{"formula": "Al diffusion along the Σ5 (210)[001] symmetric tilt grain boundary in fcc Ir", "xc": "r²SCAN", "remark": "this method missed its lab check", "migration energy of the Al–vacancy pair on Ir sites along [001] [eV]": 1.44, "migration energy of the Al–vacancy pair on Ir sites along [1-20] [eV]": 1.90, "migration energy of the Al interstitial or interstitialcy along [001] [eV]": 1.53, "migration energy of the Al interstitial or interstitialcy along [1-20] [eV]": 2.21}